Formula & Symmetry & Method & Result \\
\hline
Mn2CoNi & P4/mmm, tetragonal & DFT (r2SCAN) & bulk resistivity times mean free path along the axis where the product is largest 17.3 ×10⁻¹⁶ Ω m²; spin polarization of the current 87 % \\
YMg3Rh8 & R3m, rhombohedral & DFT (r2SCAN) & bulk resistivity times mean free path along the axis where the product is largest 11.1 ×10⁻¹⁶ Ω m² \\
ErV6Sn6 & P6/mmm, hexagonal & DFT (r2SCAN) & bulk resistivity times mean free path along the axis where the product is largest 53.0 ×10⁻¹⁶ Ω m² \\
TiFe3Co4 & Pmmm & DFT (r2SCAN) & bulk resistivity times mean free path along the axis where the product is largest 20.0 ×10⁻¹⁶ Ω m²; spin polarization of the current 51 % \\
WRuB & C2/m & DFT (r2SCAN) & bulk resistivity times mean free path along the axis where the product is largest 12.7 ×10⁻¹⁶ Ω m² \\
Sc3RuGa3Ge2 & P-62m, hexagonal & DFT (r2SCAN) & bulk resistivity times mean free path along the axis where the product is largest 48.6 ×10⁻¹⁶ Ω m² \\
LaY2Sb & Cmcm, orthorhombic & r2SCAN+rVV10 & bulk resistivity times mean free path along the axis where the product is largest 76.3 ×10⁻¹⁶ Ω m²; spin polarization of the current 78 % \\
La3Pd2CuAl3 & P-62m, hexagonal & DFT (r2SCAN) & bulk resistivity times mean free path along the axis where the product is largest 27.3 ×10⁻¹⁶ Ω m² \\
Pt7Ag4 & Cm & DFT (r2SCAN) & bulk resistivity times mean free path along the axis where the product is largest 22.8 ×10⁻¹⁶ Ω m² \\
InSnSe & P-3m1, trigonal & r2SCAN+rVV10 & bulk resistivity times mean free path along the axis where the product is largest 285 ×10⁻¹⁶ Ω m² \\
Sc3PtAg2 & P4/mmm & DFT (r2SCAN) & bulk resistivity times mean free path along the axis where the product is largest 13.5 ×10⁻¹⁶ Ω m² \\
Y4SiSeS2 & P2/m, monoclinic & DFT (r2SCAN) & bulk resistivity times mean free path along the axis where the product is largest 23.5 ×10⁻¹⁶ Ω m² \\
MgRhPt2 & Cmmm, orthorhombic & DFT (r2SCAN) & bulk resistivity times mean free path along the axis where the product is largest 8.26 ×10⁻¹⁶ Ω m² \\
La2CoCu & Amm2, orthorhombic & DFT (r2SCAN) & bulk resistivity times mean free path along the axis where the product is largest 41.3 ×10⁻¹⁶ Ω m² \\
CaZn2Ga2 & I4/mmm, tetragonal & DFT (r2SCAN) & bulk resistivity times mean free path along the axis where the product is largest 13.5 ×10⁻¹⁶ Ω m² \\
Sr2Pd15Bi2 & R-3m, rhombohedral & DFT (r2SCAN) & bulk resistivity times mean free path along the axis where the product is largest 24.1 ×10⁻¹⁶ Ω m² \\
Y6Zn2Ga & Immm, orthorhombic & DFT (r2SCAN) & bulk resistivity times mean free path along the axis where the product is largest 48.5 ×10⁻¹⁶ Ω m² \\
Ag4Au3In & C2/m, monoclinic & DFT (r2SCAN) & bulk resistivity times mean free path along the axis where the product is largest 12.6 ×10⁻¹⁶ Ω m² \\
Sr4YTi5O15 & C2/m & r2SCAN+U & bulk resistivity times mean free path along the axis where the product is largest 48.6 ×10⁻¹⁶ Ω m²; spin polarization of the current 86 % \\
Y6Mg5Ga & Cmmm, orthorhombic & DFT (r2SCAN) & bulk resistivity times mean free path along the axis where the product is largest 21.1 ×10⁻¹⁶ Ω m² \\
BaNiPtGe2 & I-4m2, tetragonal & DFT (r2SCAN) & bulk resistivity times mean free path along the axis where the product is largest 31.4 ×10⁻¹⁶ Ω m² \\
PtAl8 & I4/mmm & DFT (r2SCAN) & bulk resistivity times mean free path along the axis where the product is largest 9.60 ×10⁻¹⁶ Ω m² \\
Zr5Co4Pt & P4/mmm & DFT (r2SCAN) & bulk resistivity times mean free path along the axis where the product is largest 42.9 ×10⁻¹⁶ Ω m² \\
Y4GeCBi & Cmcm, orthorhombic & DFT (r2SCAN) & bulk resistivity times mean free path along the axis where the product is largest 31.7 ×10⁻¹⁶ Ω m² \\